Cs9AsTe3 (Pm-3m) / r²SCAN+rVV10 / net magnetic moment μ: 0.00 μB per atom
monoclinic CdSe$_{2}$O$_{5}$ (P2$_{1}$/c) / r²SCAN+rVV10 / crystallographic density D$_{x}$: 4.83 g/cm³ / ΔE vs. competing phases: 56 meV atom⁻¹ / cohesive energy: 3.58 eV/atom
trigonal Ni$_{3}$Cu$_{2}$Al$_{4}$Ge$_{2}$ (P$\bar{3}$m1) / r2SCAN / atomic volume: 13.3 Å3/atom
tetragonal LaBiOS$_{2}$ (P4/nmm), neutral V$_{S}$ defect / r²SCAN+rVV10 / vacancy-induced change in total magnetic moment: 0.00 μ_B
rhombohedral Ni$_{3}$Pt$_{2}$ (R$\bar{3}$m) / r2SCAN / K$_{0}$: 218 GPa
rhombohedral KCuIr$_{2}$S$_{4}$ (R3m) / HSE06 / calculated minimum vertical gap between the valence and conduction bands: 1.80 eV / calculated fundamental gap including spin–orbit effects: 1.55 eV / crystallographic density D$_{x}$: 6.97 g/cm³ / ΔE vs. competing phases: 83 meV atom⁻¹
orthorhombic Cs$_{2}$MgTiO$_{4}$ (Pca2$_{1}$) / r²SCAN+rVV10 / G-modulus: 25 GPa / elastic modulus (E): 67 GPa
BiS2 (C2/m) / r²SCAN+rVV10 / E$_{f}$: -0.34 eV/atom
YGe3 (Cmcm), (130) surface / LDA / surface energy σ: 1.13 J/m²
monoclinic Ge$_{2}$Si$_{5}$H$_{2}$ (Cm) / r²SCAN+D4 / interlayer slip barrier per unit area: 0.77 meV/Å^2 / interlayer sliding barrier (at the harder gap if there are two): 0.77 meV/Å^2
monoclinic Ti$_{2}$AgC (P2$_{1}$/m) / r2SCAN / crystallographic density D$_{x}$: 6.39 g/cm³ / ΔE vs. competing phases: 29 meV atom⁻¹ / cohesive energy: 5.51 eV/atom / density of states at the Fermi level: 0.58 per eV per atom
orthorhombic AgNb$_{2}$O$_{6}$ (I222) / r2SCAN / net magnetic moment μ: 0.00 μB per atom
monoclinic Ca$_{5}$Ga$_{6}$O$_{14}$ (Cc) / r2SCAN / E$_{f}$: -2.49 eV/atom
monoclinic Ba$_{2}$CoO$_{4}$ (P2$_{1}$/c), (001) surface, on: anion / r²SCAN+U / ΔE_H* (anion site): -1.57 eV
orthorhombic CdGaBr$_{3}$ (Pnma) / HSE06 / calculated energy gap: 3.28 eV
hexagonal rubidium disulfide (Rb$_{2}$S$_{2}$) (P$\bar{6}$2m) / r²SCAN+rVV10 / K$_{0}$: 20 GPa